Task: estimate the r2SCAN ΔSCF on HSE06 geometries result for an N atom (bonded to 1 H at 1.02 Å and 2 Si at 1.75 to 1.89 Å; 3.5 Å from the defect's centre; 1.9 Å into the amorphous Si3N4 from the interface at the N face (000-1) of GaN) at an N vacancy (charge -1; 5.3 Å into the amorphous Si3N4 from the interface at the N face (000-1) of GaN) in a stack of polar-oriented GaN with Si₃N₄ overlayers (remark: atoms' shifts narrowly missed their lab check; one small model of the interface).
Answer: EB(N 1s, with defect) − EB(N 1s, same atom without defect) -0.71 eV

Task: estimate the HSE06 ΔSCF on r2SCAN+rVV10 geometries result for an N atom (bonded to 2 C and Ta; one of 4 alike) of intact adsorbed Ta(NMe2)5 on amorphous HfO₂ bearing 6.7 OH groups per square nanometer (coverage 0.84 per nm²) (remark: not checked against measurements; one small patch, and a learned potential made the glass; a bond of the surface opens).
Answer: core-level N 1s binding-energy shift relative to N bonded to 2 C and Ta in gaseous Ta(NMe2)5, a mean over 5 such atoms -0.49 eV

Q: What does r2SCAN ΔSCF on r2SCAN+rVV10 geometries give for an N atom (bonded to 2 C and Ta; one of 5 alike) of intact adsorbed Ta(NMe2)5 on OH-terminated m-ZrO₂(1̄11) (4.5 bridging OH nm⁻²) (coverage 0.75 per nm²) (remark: not checked against measurements; at best metastable, as a reacted form is lower; a bond of the surface opens)?
A: The core-level N 1s binding-energy shift relative to N bonded to 2 C and Ta in gaseous Ta(NMe2)5, a mean over 5 such atoms is -1.22 eV, the initial state contribution to the N 1s XPS shift relative to N bonded to 2 C and Ta in Ta(NMe2)5 vapour, mean of 5 such atoms is -0.33 eV and the ΔEFS, final-state part of the N 1s CLS referenced to N bound to 2 C and Ta in gaseous Ta(N(CH3)2)5, mean of 5 such atoms is -0.89 eV.

Q: What does RPBE ΔSCF on r2SCAN+rVV10 geometries give for an N atom (bonded to 2 C and Si, and to Pt of the surface) of intact adsorbed SiMe3(NMe2) on pristine Pt(111) (coverage 0.94 per nm²) (remark: not checked against measurements)?
A: The core-level N 1s binding-energy shift (relative to N bonded to 2 C and Si in gaseous SiMe3(NMe2), after adding the adsorbate-free surface's work function) is 0.76 eV.

Q: What does HSE06 ΔSCF on r2SCAN geometries give for a Pb atom occupying a Ga lattice site in Ga1 N1 (charge -1, atom: N with 3 Ga at 1.89 Å and 1 Pb at 2.41 Å, 2.4 Å from the defect) (remark: such values missed their lab check)?
A: The N 1s core-level shift (CLS) referenced to the ideal bulk crystal is -1.63 eV.

Task: estimate the r2SCAN ΔSCF on HSE06 geometries result for an N atom (bonded to 1 H at 1.03 Å and 3 Si at 1.79 to 2.00 Å; bonded to the added H; 0.2 Å into the amorphous Si3N4 from the interface) at interstitial H (charge +1; 0.4 Å into the Si from the interface) in a stack of Si(001)–Si₃N₄ interface (remark: atoms' shifts narrowly missed their lab check; one small model of the interface).
Answer: nitrogen 1s binding energy minus its average over the interior of the amorphous Si₃N₄ lacking the defect 1.85 eV

Q: What does r2SCAN ΔSCF on HSE06 geometries give for an N atom (bonded to 1 H at 1.03 Å and 3 Si at 1.79 to 1.90 Å; bonded to the added H; 0.5 Å into the amorphous Si4O5N2 from the interface) at a regular Si-Si bond with added 2 H (charge +2; 0.6 Å into the Si from the interface) in a stack of Si(001)–Si₄O₅N₂ interface (remark: atoms' shifts narrowly missed their lab check; one small model of the interface)?
A: The nitrogen 1s binding energy minus its average over the interior of the amorphous Si₄O₅N₂ lacking the defect is 2.02 eV.

Q: What does PBEsol ΔSCF on r2SCAN+rVV10 geometries give for an N atom (in a molecule with no bond to the surface; bonded to 2 C and Zr; one of 3 alike) of intact adsorbed ZrCp(NMe2)3 on am-SiO₂ with a surface concentration of 4.1 Si-CH₃ moieties per nm² (coverage 0.69 per nm²) (remark: not checked against measurements; one small patch, and a learned potential made the glass)?
A: The N 1s core-level binding-energy shift relative to N bonded to 2 C and Zr in gaseous ZrCp(NMe2)3, averaged over 3 such atoms is -0.79 eV.

Task: estimate the r2SCAN ΔSCF on HSE06 geometries result for an N atom (bonded to 1 H at 1.01 Å, 1 Al at 1.91 Å and 2 Ga at 1.97 Å; bonded to the added H; 6.1 Å into the Al0.25Ga0.75N from the interface at the N face (000-1) of Al0.25Ga0.75N) at interstitial H (charge +1; 5.1 Å into the Al0.25Ga0.75N from the interface at the N face (000-1) of Al0.25Ga0.75N) in a stack of SiO2 on the polar faces of Al0.25Ga0.75N (remark: atoms' shifts narrowly missed their lab check; one small model of the interface).
Answer: N 1s binding energy shift referenced to the average in the interior of defect-free Al₀.₂₅Ga₀.₇₅N 1.25 eV

Q: What does HSE06 ΔSCF on r2SCAN geometries give for a Sc–vacancy defect pair (Sc_Al–V_Al) in Al1 N1 (charge -3, atom: N with 3 Al at 1.78 to 2.32 Å and 1 Sc at 1.94 Å, 1.9 Å from the defect) (remark: such values missed their lab check)?
A: The N 1s core-level shift (CLS) referenced to the ideal bulk crystal is -2.91 eV.

Q: What does r2SCAN ΔSCF give for an N atom (bonded to 6 Ti at 2.08 to 2.11 Å; 3.0 Å from the defect's centre; 2.1 Å into the electrode from the electrode's other outer plane) at O on N's site (4.2 Å into the electrode from the electrode's outer plane) in a stack of TiN(001)/a-HfO₂/TiN(001) MIM structure (remark: atoms' shifts narrowly missed their lab check; one small model of the interface; the stack has a lower, rebuilt form)?
A: The EB(N 1s, with defect) − EB(N 1s, same atom without defect) is 0.08 eV.

Task: estimate the r2SCAN ΔSCF on r2SCAN+rVV10 geometries result for an N atom (bonded to 2 C, and to La of the surface) of intact adsorbed pyridine on hydroxylated hexagonal La2O3(0001), with 10.0 OH per nm² (coverage 0.83 per nm²) (remark: not checked against measurements; one of several forms of this termination; the surface is metastable, as it has a lower form; a little less sure, as it converged slowly).
Answer: core-level binding-energy shift of N 1s with respect to N bonded to 2 C in pyridine vapor -0.86 eV and final-state (screening) part of the N 1s shift (relative to N bonded to 2 C in gaseous pyridine) -1.31 eV

Q: What does PBEsol ΔSCF on r2SCAN+rVV10 geometries give for an N atom (bonded to 2 C and Ta, and to Si of the surface; N-C 1.49 to 1.50 Å, N-Ta 2.38 Å, N-surface Si 1.85 Å) of intact adsorbed Ta(NMe2)5 on pristine β-Si₃N₄(0001) (coverage 0.67 per nm²) (remark: not checked against measurements; the surface is metastable, as it has a lower form; at best metastable, as a reacted form is lower)?
A: The core-level N 1s binding-energy shift relative to N bonded to 2 C and Ta in gaseous Ta(NMe2)5, a mean over 5 such atoms is 1.98 eV.

Task: estimate the HSE06 ΔSCF result for an N atom (bonded to 3 Si at 1.85 to 1.87 Å and 1 Se at 1.93 Å; bonded to the added Se; 3.4 Å into the amorphous Si3N4 from the interface) at an N dangling bond (backed by two Si) with Se in place of the N (charge +2; 5.3 Å into the amorphous Si3N4 from the interface) in a stack of SiO₂ with an underlying Si₃N₄ layer (remark: atoms' shifts narrowly missed their lab check; one small model of the interface).
Answer: nitrogen 1s binding energy minus its average over the interior of the amorphous Si₃N₄ lacking the defect 2.41 eV

Q: What does r2SCAN ΔSCF on r2SCAN+rVV10 geometries give for an N atom (in a molecule with no bond to the surface; bonded to N and C) of intact adsorbed benzotriazole on H_fcc/Ru(0001) at θ_H = 1 (coverage 0.99 per nm²) (remark: not checked against measurements; a charge-transfer final state, so the main line may lie higher)?
A: The core-level N 1s binding-energy shift (relative to N bonded to N and C in gaseous benzotriazole, after adding the adsorbate-free surface's work function) is -1.41 eV and the final-state (screening) part of the N 1s shift (relative to N bonded to N and C in gaseous benzotriazole, after adding the adsorbate-free surface's work function) is -1.86 eV.

Q: What does PBEsol ΔSCF on r2SCAN+rVV10 geometries give for an N atom (bonded to 2 H and C) of intact adsorbed aniline on bare Pd(111) (coverage 0.95 per nm²) (remark: not checked against measurements)?
A: The core-level N 1s binding-energy shift (relative to N bonded to 2 H and C in gaseous aniline, after adding the adsorbate-free surface's work function) is -0.89 eV.